Calculated properties

largely disordered TiTl/a-HfO2 gate stack, with 4.5 interfacial O atoms per nm² by r2SCAN (remark: a learned potential made the glass; this method failed its lab check) → effective work function 3.748 eV
FeLu/a-SiO2 gate stack by r2SCAN (remark: a learned potential made the glass) → effective work function 3.430 eV, vacuum work function of the separated metal slab 2.870 eV, unrelaxed W_ad 2.138 J m-2